Bi3As (Cm) by PET-OMat-S (machine-learned potential) (remark: without LO-TO splitting) -> ω_max(Γ) 149 1/cm
In6Ga2Se5S3 (P3m1), -3% uniaxial strain along [1-100] by PBE+D3(BJ) -> volume 26 A^3/atom
monoclinic TiSiO4 (titanium orthosilicate) (P2), under uniaxial strain of -3% in the [001] direction by rigid-ion Morse (force field) -> E_strain 2.665 meV/atom, uniaxial stress (+ tensile, − compressive) -1.769 GPa
trigonal Al2InAs3 (P3m1) by GW (G₀W₀@PBE) -> theoretical direct gap E_g,dir 1.339 eV
SnI2 (C2/m) by rVV10 -> volume 41 A^3/atom
orthorhombic SnSi2Ge3 (Imm2), -2.4% equibiaxial strain in (001) by DFT (PBE) -> lattice constant a 3.997 Å, unit cell dimension b 11.99 Å, unit-cell edge length c 5.913 Å, ρ 4.603 g/cc, mean nearest-neighbour (NN) spacing 2.440 Å, shortest bond length from Sn to its first coordination sphere 2.609 Å
cubic cesium silver bismuth bromide by PET-MAD-S 1.6 (machine-learned potential) -> volume 36 A^3/atom
MoSiC2 (P-4m2), +1% biaxial strain in the (001) plane by PET-OMAD-S (machine-learned potential) -> E_strain 1.492 meV/atom, mean in-plane stress σ_∥ (positive = tensile) 2.020 GPa
hexagonal NbSSe (P-6m2), under uniaxial strain of +1% in the [1-100] direction by PBE+D3(BJ) -> volume 20 A^3/atom
tetragonal SnTi2PbO6 (P4mm), -1.5% equibiaxial strain in (110) by DFT (PBEsol) -> volume 13 A^3/atom
hexagonal MoP (molybdenum phosphide) (P63/mmc), wurtzite starting geometry by DFT (PBEsol) -> electronic density of states near the Fermi level (within about 0.2 eV) 0.975 states/eV per atom, ⟨v_F⟩ 3.835 10⁵ m/s, energy per atom referenced to the WC-type structure 675.2 meV/atom
monoclinic Bi2IBr (Cm) by PBE+D3(BJ) -> heat of formation -0.6 eV per atom
CuGaAsCl (I212121), at 4 GPa by DFT (PBE) -> lattice constant a 5.643 Å, unit cell dimension b 5.833 Å, unit-cell edge length c 10.29 Å, ρ 4.779 g/cc, mean nearest-neighbour (NN) spacing 2.360 Å, shortest bond length from As to its first coordination sphere 2.320 Å
orthorhombic Zn4SSe2Te (Pmm2), under uniaxial strain of +2% in the [100] direction by vdW-DF-cx -> E_strain 1.819 meV/atom, uniaxial stress (+ tensile, − compressive) 1.302 GPa
tetragonal WTiO5 (I4mm), P = 12 GPa by r2SCAN meta-GGA -> theoretical E_g 1.3 eV
MoSTe, sheet by DFT (PBE) (remark: doubtful) -> VBM depth below vacuum 5.8 eV
monoclinic NiCoRu (P21/m), +1% equibiaxial strain in (100) by vdW-DF2 -> net magnetization 0.5 μB/atom
zinc-blende aluminum antimonide by PW91 -> heat of formation -0.2 eV per atom [measured: formation enthalpy = -12.44 kcal/mol (sphalerite, 298 K, extrapolated from 800 K with constant ΔCp, solid-electrolyte emf)]
tetragonal HfO2 (hafnium oxide) (P42/nmc) by r2SCAN meta-GGA (remark: doubtful) -> mean nearest-neighbour (NN) spacing 2.059 Å
TbPr2MnB7 (Cmcm) by DFT (PBE) -> lattice constant a 3.525 Å, unit cell dimension b 16.49 Å, unit-cell edge length c 9.436 Å
trigonal Al2AsP (P3m1), ordered P3m1 structure with 33% unlike-atom pairs by PBE+D3(BJ) -> theoretical E_g 1.3 eV
trigonal GaScYN3 (P3m1), -3% equibiaxial strain in (0001) by HSE06 hybrid DFT -> theoretical E_g 1.8 eV
spinel nickel germanate, -0.75% equibiaxial strain in (001) by r2SCAN meta-GGA -> direction-averaged hole mass m_h (harmonic mean) 1.529 m0, largest on-site spin moment 1.657 Bohr magnetons, E_strain 1.267 meV/atom, mean in-plane stress σ_∥ (positive = tensile) -2.489 GPa [measured: unstrained Ni2GeO4 (cubic, Fd-3m): ordered moment = 2.2 μB (for Ni, 4.2 K)]
cubic FeCo (Pm-3m), under uniaxial strain of +2% in the [111] direction by rSCAN -> theoretical E_g 0.0 eV [measured: unstrained FeCo (phase not stated): band gap = 0 eV (metallic, no gap)]
orthorhombic Al2Cr2Y2O9 (Pbam) by r2SCAN meta-GGA -> net magnetization 0.0 μB/atom
LiMnGaF6 (P321) by r2SCAN meta-GGA -> net magnetization 0.6 μB/atom
Hg2Zn2V2O9 (P-3c1) by r2SCAN meta-GGA -> largest on-site spin moment 0.000 Bohr magnetons
hexagonal PtMnAs (P-62m), FM spin arrangement by DFT-LDA -> theoretical E_g 0.0 eV
BaSrHfGeO6 (F-43m) by SCAN -> heat of formation -3.1 eV per atom
monoclinic W2AlAgO8 (C2/c) by PET-MAD-S 1.6 (machine-learned potential) -> volume 11 A^3/atom
cadmium metagermanate ilmenite (R-3) by DFT-LDA (remark: doubtful: it includes the strain energy of another functional's geometry) -> heat of formation -1.8 eV per atom
trigonal Nb2W (P-3m1), +1% equibiaxial strain in (0001) by DFT (PBE) -> ε_zz (z normal to the (0001) plane) -1.463 %